{"formula": "decomposition of adsorbed Al(N(CH3)2)Cl2 to adsorbed AlCl2 and N(CH3)2 on aluminum-terminated RuAl(100)", "xc": "rev-vdW-DF2", "remark": "this method missed its lab check", "activation energy (Ea) relative to the adsorbed reactant state [eV]": 1.30, "apparent activation barrier, referenced to the gas-phase reactant [eV]": -1.60}
{"formula": "splitting of SiH2CH3* into co-products CH3* and SiH2* on the (0001) face of ruthenium", "xc": "RPBE//rev-vdW-DF2", "remark": "a bond is so stretched that an adsorbate may be little more than its pieces; the barrier may be far too high, as the path may not begin at the reactant's lowest pose", "activation energy (Ea) relative to the adsorbed reactant state [eV]": 1.26}
{"formula": "CNH(ads) → CN(ads) + H(ads) on ε-TaN(10-11) (N termination)", "xc": "rev-vdW-DF2", "remark": "this method missed its lab check; a much lower path may exist", "activation energy (Ea) relative to the adsorbed reactant state [eV]": 1.17}
{"formula": "reaction Si2Cl6* → 2 SiCl3* on Ni/Si-terminated NiSi(111) precovered with 2.6 Si per nm²", "case": "periodic surface cell of 1.16 square nanometres", "xc": "optB88-vdW//rev-vdW-DF2", "remark": "the same calculation in rev-vdW-DF2 missed its lab check on clean surfaces' barriers; only an estimate, as no saddle converged", "activation energy (Ea) relative to the adsorbed reactant state [eV]": 1.15, "apparent activation barrier, referenced to the gas-phase reactant [eV]": 0.44}
{"formula": "surface reaction Ir(cyclo[C(CHCH3)CHCHCHCH])(chd)(ads) → Ir(chd)(ads) + cyclo[C(CHCH3)CHCHCHCH](ads) on Ir(111)", "case": "chd: 1,3-cyclohexadiene", "xc": "optB88-vdW//rev-vdW-DF2", "remark": "the same calculation in rev-vdW-DF2 missed its lab check", "activation energy (Ea) relative to the adsorbed reactant state [eV]": 0.47}
{"formula": "splitting of molecularly adsorbed P2 into 2 P adatoms on Al/Rh-terminated RhAl(110)", "xc": "rev-vdW-DF2", "remark": "this method missed its lab check; an adsorbate's atoms are at most weakly bonded to each other", "activation energy (Ea) relative to the adsorbed reactant state [eV]": 0.82}
{"formula": "the reaction CH3CHCH2* → CH3CHCH* + H* on Si-terminated C49-TiSi2(021) (axes a < c < b)", "xc": "r²SCAN+rVV10//rev-vdW-DF2", "remark": "the same calculation in rev-vdW-DF2 missed its lab check; the barrier may be too low, as DFT didn't follow the whole path", "activation energy (Ea) relative to the adsorbed reactant state [eV]": 0.94, "apparent activation barrier, referenced to the gas-phase reactant [eV]": -0.38}
{"formula": "SiOC(CF3)(CHC(CF3)(O))* dissociation to Si* + hfac* on the (111) facet of rhodium", "case": "hfac: hexafluoroacetylacetonate", "xc": "optB88-vdW//rev-vdW-DF2", "remark": "the same calculation in rev-vdW-DF2 missed its lab check", "activation energy (Ea) relative to the adsorbed reactant state [eV]": 0.66}
{"formula": "surface step cyclo[C(CH2CH3)(SiI3)CHCHCHCH]* → cyclo[C(CH2CH3)(SiI2)CHCHCHCH]* + I* on the Ni-terminated δ-Ni2Si(100) surface, axes b < a < c", "xc": "RPBE//rev-vdW-DF2", "activation energy (Ea) relative to the adsorbed reactant state [eV]": 0.73, "apparent activation barrier, referenced to the gas-phase reactant [eV]": 0.36}
{"formula": "the reaction PH2* → PH* + H* on Al/Co-terminated CoAl(110)", "xc": "r²SCAN+rVV10//rev-vdW-DF2", "remark": "the same calculation in rev-vdW-DF2 missed its lab check; the slab's lower magnetic state isn't used", "activation energy (Ea) relative to the adsorbed reactant state [eV]": 0.32}
{"formula": "Ti(C2H5)I3* ⟶ Ti(C2H4)I3* + H* at the Al-terminated (110) facet of γ-phase TiAl", "xc": "r²SCAN+rVV10//rev-vdW-DF2", "remark": "the same calculation in rev-vdW-DF2 missed its lab check; the energy of spin polarization is rev-vdW-DF2's; the slab's lower magnetic state isn't used; further bonds break past the saddle", "activation energy (Ea) relative to the adsorbed reactant state [eV]": 0.95}
{"formula": "the reaction CH3CH* → CH3C* + H* on Pt(111)", "xc": "RPBE//rev-vdW-DF2", "activation energy (Ea) relative to the adsorbed reactant state [eV]": 0.21}
{"formula": "reaction HCl* → Cl* + H* on Si-terminated tetragonal MoSi2(112) precovered with 8.1 Cl per nm²", "case": "periodic surface cell of 1.24 square nanometres", "xc": "r²SCAN+rVV10//rev-vdW-DF2", "remark": "the same calculation in rev-vdW-DF2 missed its lab check on clean surfaces' barriers; the surface itself rearranges; the layer rearranges into a lower form than its reference; the layer has a lower arrangement that the search missed; counts from the reactant's rearranged layer; the top may be too high, as its layer is in a higher form than the reactant's; may include a further rebuilding of the surface", "activation energy (Ea) relative to the adsorbed reactant state [eV]": 0.73}
{"formula": "CH3C(CH2)CH3* → CH3C(CH)CH3* + H* on the Al-terminated Al3Ti(110) surface", "xc": "RPBE//rev-vdW-DF2", "remark": "the surface itself rearranges; the reactant is unbound in this method, so this means little", "activation energy (Ea) relative to the adsorbed reactant state [eV]": 1.60}
{"formula": "SiCl* dissociation to Cl* + Si* over Si-terminated CoSi2(111)", "xc": "rev-vdW-DF2", "remark": "this method missed its lab check", "activation energy (Ea) relative to the adsorbed reactant state [eV]": 0.64}
{"formula": "reaction TaCp(CO)4* → TaCp(CO)3* + CO* on Al-terminated Al3Ta(110) precovered with 17.2 Al per nm²", "case": "periodic surface cell of 1.86 square nanometres", "xc": "rev-vdW-DF2", "remark": "this method missed its lab check on clean surfaces' barriers", "activation energy (Ea) relative to the adsorbed reactant state [eV]": 0.76, "apparent activation barrier, referenced to the gas-phase reactant [eV]": 0.22, "change in transition-state energy from the clean surface, with both energies relative to the gas [eV]": 0.80}
{"formula": "reaction AlH2(dmap)* → AlH(dmap)* + H* on Al-terminated θ-CuAl2(001)", "case": "dmap: 1-dimethylamino-2-propoxide", "xc": "RPBE//rev-vdW-DF2", "activation energy (Ea) relative to the adsorbed reactant state [eV]": 0.67, "apparent activation barrier, referenced to the gas-phase reactant [eV]": -0.49}
{"formula": "the reaction CH2* → CH* + H* on Si-terminated MnP-type RhSi(011) (axes b < a < c)", "xc": "r²SCAN+rVV10//rev-vdW-DF2", "remark": "the same calculation in rev-vdW-DF2 missed its lab check", "activation energy (Ea) relative to the adsorbed reactant state [eV]": 1.40}
{"formula": "SiHCl3* → SiHCl2* + Cl* on the Si-terminated TaSi2(10-12) surface", "xc": "RPBE//rev-vdW-DF2", "remark": "a lower path, on which other bonds change too, may exist; the reactant is unbound in this method, so this means little", "activation energy (Ea) relative to the adsorbed reactant state [eV]": 0.64}
{"formula": "dissociation of adsorbed Si2 into 2 adsorbed Si atoms on Mo(110)", "xc": "r²SCAN+rVV10//rev-vdW-DF2", "remark": "the same calculation in rev-vdW-DF2 missed its lab check; the saddle is mainly another motion than the bond's breaking", "activation energy (Ea) relative to the adsorbed reactant state [eV]": 0.83}
{"formula": "dissociation step *CC(O)CHCO → *OCCHCO + *C on the (0001) facet of Co", "xc": "r²SCAN+rVV10//rev-vdW-DF2", "remark": "the same calculation in rev-vdW-DF2 missed its lab check", "activation energy (Ea) relative to the adsorbed reactant state [eV]": 0.81}
{"formula": "splitting of OCHNCHC(O)O* into co-products CHNCHO* and CO2* on the (111) face of copper", "xc": "rev-vdW-DF2", "remark": "this method missed its lab check", "activation energy (Ea) relative to the adsorbed reactant state [eV]": 0.96}
{"formula": "reaction Al(C2H5)2(EtCp)* → Al(C2H5)(EtCp)* + C2H5* on Al/Ni-terminated NiAl(110)", "xc": "RPBE//rev-vdW-DF2", "remark": "a bond is so stretched that an adsorbate may be little more than its pieces; the path may not begin at the reactant's pose; the reactant is unbound in this method, so this means little", "activation energy (Ea) relative to the adsorbed reactant state [eV]": 0.15}
{"formula": "CH3CH2CH2* → CH3CHCH2* + H* on the Si-terminated Mo3Si(110) surface", "xc": "optB88-vdW//rev-vdW-DF2", "remark": "the same calculation in rev-vdW-DF2 missed its lab check", "activation energy (Ea) relative to the adsorbed reactant state [eV]": 1.18}
{"formula": "transfer of CH3NC(CH2)NCH3 from adsorbed Ni(CH3NC(CH2)NCH3) onto the Si-terminated NiSi2(111) surface leaving Ni as an adatom", "xc": "rev-vdW-DF2", "remark": "this method missed its lab check", "activation energy (Ea) relative to the adsorbed reactant state [eV]": 0.87}
{"formula": "the reaction CH2NH2* → CHNH2* + H* on Hf/N-terminated HfN(100)", "xc": "rev-vdW-DF2", "remark": "this method missed its lab check; the program warned about an electronic state", "activation energy (Ea) relative to the adsorbed reactant state [eV]": 1.56}
{"formula": "the reaction CHCC* → CH* + C2* on Co/Si-terminated CoSi(100)", "xc": "RPBE//rev-vdW-DF2", "activation energy (Ea) relative to the adsorbed reactant state [eV]": 1.75}
{"formula": "reaction Al(C2H5)(MeCp)* → Al(MeCp)* + C2H5* on Al/Sc-terminated Al3Sc(111)", "xc": "rev-vdW-DF2", "remark": "this method missed its lab check", "activation energy (Ea) relative to the adsorbed reactant state [eV]": 0.60}
{"formula": "the reaction CHC* → C2* + H* on Si-terminated HfSi(210) (axes b < c < a)", "xc": "rev-vdW-DF2", "remark": "this method missed its lab check", "activation energy (Ea) relative to the adsorbed reactant state [eV]": 1.01}
{"formula": "reaction cyclo[CH2CH2CH2CH2CH2]* → cyclo[CH2CH2CH2CH2CH]* + H* on Mo/N-terminated β-Mo2N(001)", "xc": "r²SCAN+rVV10//rev-vdW-DF2", "remark": "the same calculation in rev-vdW-DF2 missed its lab check", "activation energy (Ea) relative to the adsorbed reactant state [eV]": 0.74, "apparent activation barrier, referenced to the gas-phase reactant [eV]": -0.01}
{"formula": "loss of one Cl atom from adsorbed SiCl3 to the W(110) surface, leaving SiCl2* and Cl*", "xc": "rev-vdW-DF2", "remark": "this method missed its lab check", "activation energy (Ea) relative to the adsorbed reactant state [eV]": 0.07}
{"formula": "reaction SiCl3N(CH3)2(a) → SiCl2N(CH3)2(a) + Cl(a) on IrSi(011), Si termination, b < a < c axis convention", "xc": "rev-vdW-DF2", "remark": "this method missed its lab check", "activation energy (Ea) relative to the adsorbed reactant state [eV]": 0.34, "apparent activation barrier, referenced to the gas-phase reactant [eV]": -0.73}